Sc2TaCo (Imm2) | r2SCAN meta-GGA | formation energy from the elements 0.00 eV per atom
V₃Ru₂ (C2/m) | r2SCAN meta-GGA | formation energy from the elements -0.31 eV per atom
Ga3Al2N2Sb3 (Cm) | HSE06 hybrid DFT (remark: doubtful: it includes the strain energy of another functional's geometry) | formation energy from the elements -0.15 eV per atom
Ta6S (P-1) | r2SCAN meta-GGA | formation energy from the elements -0.32 eV per atom
HgSb₂ (P3̄m1) | HSE06 hybrid DFT (remark: doubtful: it includes the strain energy of another functional's geometry) | formation energy from the elements 0.04 eV per atom
ordered Mg₀.₅Zn₀.₅Pd (Fm3̄m) | HSE06 hybrid DFT | formation energy from the elements -0.80 eV per atom
W2Co3Ag3 (Amm2) | TM (remark: doubtful: it includes the strain energy of another functional's geometry) | formation energy from the elements 0.61 eV per atom
In₃Au₂Sb₅ (C2/m) | r2SCAN meta-GGA | formation energy from the elements -0.04 eV per atom
Li₃ScAs₂ (P3̄m1) | r2SCAN meta-GGA | formation energy from the elements -1.07 eV per atom
Ag₄AuIn₃ (P2/m) | r2SCAN meta-GGA (remark: doubtful: it includes the strain energy of another functional's geometry) | formation energy from the elements -0.04 eV per atom
SiSb₄Te₇ (P3̄m1) | r²SCAN+rVV10 | formation energy from the elements -0.07 eV per atom
Pd₃In₂ (P3̄m1) | MACE-MPA-0 (machine-learned potential) | formation energy from the elements -0.37 eV per atom
Rh₃Ag₂In (P4/mmm) | r2SCAN meta-GGA | formation energy from the elements 0.10 eV per atom
InSbSe₂ (R3̄m) | PET-OMat-S (machine-learned potential) | formation energy from the elements -0.31 eV per atom
Ti₃TaTl₂C₂ (P3m1) | SCAN (remark: doubtful: it includes the strain energy of another functional's geometry) | formation energy from the elements -0.65 eV per atom
Y₁₂AlSn₃ (P4/mmm) | BEEF-vdW | formation energy from the elements -0.35 eV per atom